Calculated properties

crystal & space group & case & theory & remark & surface energy [J/m2] \\
\hline
platinum digermanide (PtGe2) & Pnnm, #58 & (110) surface, 12.7 Å thick film & WC & doubtful: it includes the strain energy of another functional's geometry & 1.02 \\
Rh4NiIn5 intermetallic & P4/mmm, #123 & (110) surface, 6.6 Å thick film & SevenNet-l3i5 (machine-learned potential) & - & 0.93 \\
titanium niobium carbide TiNb3C3 & R3m, #160 & (11-20) surface, 6.2 Å thick film & HSEsol & doubtful: it includes the strain energy of another functional's geometry & 3.53 \\
AgSnBi & I4mm & (100) surface, 5.0 Å film & DFT (r2SCAN) & doubtful: it includes the strain energy of another functional's geometry & 0.43 \\
Ti5Zn4Al intermetallic & P4/mmm, #123 & (110) surface, 4.0 Å thick film & hybrid DFT (HSE06) & doubtful: it includes the strain energy of another functional's geometry & 1.66 \\
La5YAg4 & P4/mmm & (110) surface, 5.3 Å film & DFT-PBEsol & - & 0.85 \\
Cr2Mn intermetallic & P-3m1, #164 & (0001) surface, 12.2 Å thick film & DFT (r2SCAN) & doubtful & 3.56 \\
Sr2NiH5 & I4mm & (100) surface, 5.2 Å film & hybrid DFT (HSE06) & doubtful: it includes the strain energy of another functional's geometry & 0.69 \\
ordered InAs0.5Sb0.5(110) surface & I-42d, #122 & 8.9 Å thick film & hybrid DFT (HSE06) & doubtful: it includes the strain energy of another functional's geometry & 0.46 \\
Ag4Cu intermetallic & P4/nmm, #129 & (100) surface, 11.4 Å thick film & DFT-PBEsol & - & 1.26 \\
cesium hexafluorobromate(V) (CsBrF6) & R-3m, #166 & (11-20) surface, 14.4 Å thick film & r2SCAN-L & doubtful: it includes the strain energy of another functional's geometry & 0.12 \\
CoGaGe & F-43m & (110) surface, 5.9 Å film & PET-OMat-S (machine-learned potential) & - & 1.11 \\
In2GaAlTe4 & C2 & (100) surface, 10.5 Å film & r2SCAN+rVV10+SOC & doubtful: it includes the strain energy of another functional's geometry & 0.41 \\
GaAlB2P4 & Cm & (010) surface, 7.0 Å film & hybrid DFT (HSE06) & doubtful: it includes the strain energy of another functional's geometry & 0.97 \\
calcium lanthanum cobalt phosphide CaLaCo4P4 & P4/mmm, #123 & (101) surface, 3.5 Å thick film & DFT (r2SCAN) & - & 1.32 \\
ordered In0.2Al0.8Sb(100) surface & I-4m2, #119 & 6.6 Å thick film & WC & doubtful: it includes the strain energy of another functional's geometry & 0.65 \\
Cr2InCl6 & P-31m & (10-11) surface, 12.7 Å film & PET-OMat-S (machine-learned potential) & - & 0.05 \\
Mg2SeTe & P4/mmm & (110) surface, 8.6 Å film & DFT (LDA) & doubtful: it includes the strain energy of another functional's geometry & 0.38 \\
scandium zirconium oxide Sc2ZrO & Cmmm, #65 & (100) surface, 7.2 Å thick film & DFT (LDA) & doubtful: it includes the strain energy of another functional's geometry & 1.59 \\
NbV6Mo2 intermetallic & C2/m, #12 & (001) surface, 8.7 Å thick film & hybrid DFT (HSE06) & doubtful: it includes the strain energy of another functional's geometry & 2.90 \\
Mg2Sn2GeO8 & C2/m & (100) surface, 5.0 Å film & rigid-ion Morse (force field) & - & 0.78 \\
niobium diarsenide (NbAs2) & C2/m, #12 & (100) surface, 12.2 Å thick film & SCAN & doubtful: it includes the strain energy of another functional's geometry & 1.58 \\
Co4Pt3Ni & Immm & (010) surface, 5.6 Å film & EAM (force field) & - & 2.48 \\
Pd2Au2AgCu2 & C2/m & (001) surface, 17.7 Å film & PET-OMat-S (machine-learned potential) & - & 1.24 \\